Task: estimate the r2SCAN meta-GGA result for ScAu2 (I4/mmm).
Answer: resistivity times mean free path along worst axis 17.2 ×10⁻¹⁶ Ω m²

Task: estimate the r2SCAN meta-GGA result for rhombohedral Fe2Sb3 (R-3c, No. 167).
Answer: sizes of spin moments (with spin-orbit coupling, Fe) 2.46 μB

Task: estimate the r2SCAN meta-GGA result for LaCuON (P4/nmm).
Answer: magnetisation 0.20 T and spin polarisation at Fermi level -97 %

Q: What does r²SCAN+rVV10 give for antiperovskite Sr3PbO (Pm-3m, No. 221)?
A: The shear modulus is 40.6 GPa, the Young's modulus is 95.2 GPa, the Poisson ratio is 0.17, the density is 5.94 g/cm³, the hydrostatic bulk modulus is 48.7 GPa and the universal anisotropy index is 0.02.

Task: estimate the r²SCAN+U shifted to the HSE06 gap result for tetragonal RaLa2Fe2O7 (I4/mmm, No. 139).
Answer: refractive index at 589 nm (across c) 2.25 and refractive index at 589 nm (along c) 2.29

Q: What does HSE06 hybrid DFT give for CaLaMo2O6 (Pm)?
A: The theoretical band gap is 1.3 eV.

Q: What does r²SCAN+rVV10 give for triclinic C38H8F20Mo2N2O8 (P-1, No. 2)?
A: The electrons per atom (filled shells, C 2p) is 2.2, the band centre from the valence band top (filled shells, C 2p) is -6.78 eV, the electrons per atom (filled shells, O 2p) is 4.6, the band centre from the valence band top (filled shells, O 2p) is -5.58 eV, the electrons per atom (filled shells, F 2p) is 5.0 and the band centre from the valence band top (filled shells, F 2p) is -7.68 eV.

Q: What does r2SCAN meta-GGA give for YZnAl (C2/m)?
A: The mean Bader charge (Y) is 1.54 e, the mean Bader charge (Zn) is -1.23 e and the mean Bader charge (Al) is -0.31 e.